With HSE, we obtain for indium tin oxide (In2SnO5) [Pnma] a calculated lowest direct bandgap of 2.65 eV and a calculated electronic band gap Eg with SOC included of 2.51 eV.

Calculations on rubidium gadolinium lutetium oxide (Rb2GdLuO4) [P2/m] with HSE yield a calculated lowest direct bandgap of 4.94 eV and a calculated electronic band gap Eg with SOC included of 4.77 eV.

Calculations on titanium ruthenium oxide (TiRuO3) [R-3] with GGA-PBEsol yield a net spin moment of 0.0 Bohr magnetons per atom.

With HSE, we obtain for cadmium hafnium oxide (CdHfO3) [Pnma] a calculated lowest direct bandgap of 4.05 eV and a calculated electronic band gap Eg with SOC included of 4.04 eV.

Calculations on a (100)-oriented surface of Zr-In compound Zr3In [Pm-3m] with r²SCAN yield a surface energy of 1.7 J/m^2.

Calculations on Dy7InI8Cl16 [P2] with optB86b-vdW yield a calculated density of 4.37 g/cm^3 and an E_compound − E_competing phases of 55 meV atom⁻¹.

With r²SCAN, we obtain for the (100) surface of Sr2BiTaO6 [P21/c] a surface energy of 0.7 J/m^2.

With r²SCAN, we obtain for copper mercury indium sulfide (Cu2HgIn2S5) [Cm] a net spin moment of 0.0 Bohr magnetons per atom.